HSE06 run on Ti3TaC in C2/m, neutral v(Ti) (13-fold site), 30 atoms per supercell, pure elements as reference (remark: doubtful: it includes the strain energy of another functional's geometry) finished: formation enthalpy = 3.39 eV
r2SCAN+rVV10 run on LaSAt in R-3m, neutral La(i), 24 atoms per supercell, pure elements as reference (remark: doubtful: it includes the strain energy of another functional's geometry) finished: formation enthalpy = 1.01 eV
PET-OMat-S (machine-learned potential) run on YRh4CuGa2 in P4/mmm, neutral Rh(Ga) (8-fold site), 32 atoms per supercell, pure elements as reference finished: formation enthalpy = 3.13 eV
r2SCAN run on PtGeTe in Pca2_1, neutral Te(Ge), 24 atoms per supercell, pure elements as reference finished: formation enthalpy = 1.27 eV